Simulation summary

formula  system  method  remark  result
pair of neutral Ni and Ga atoms in vacuum  lowest state found, impact parameter b = 0, vs. Ecm  scalar-relativistic r2SCAN  not checked against measurements  r_min at 1 eV 1.668 Å; r_min at 3 eV 1.580 Å; r_min at 10 eV 1.417 Å; r_min at 30 eV 1.221 Å; r_min at 100 eV 0.987 Å; r_min at 300 eV 0.770 Å
pair of neutral Mg and Co atoms in vacuum  lowest state found, impact parameter b = 0, vs. Ecm  scalar-relativistic MP2  not checked against measurements; far from CCSD(T), as second order isn't enough  r_min at 1 eV 1.729 Å; r_min at 3 eV 1.656 Å; r_min at 10 eV 1.359 Å